Within r²SCAN, triclinic Ga1 Mg7 O16 V8 (#2) is found to have a magnetic moment of 0.00 μB per atom.
Within r²SCAN, tetragonal O8 Rb1 Sn4 (#87) is found to have a magnetic moment of 0.00 μB per atom.
Within HSE, orthorhombic In20 La11 O48 Sb1 (#22) is found to have a magnetic moment of 0.00 μB per atom.
orthorhombic Cd4 Cu8 Ru1 Se8 Sn3 Te8 (#44) was studied in r2SCAN+rVV10, where its magnetic moment equals 0.00 μB per atom.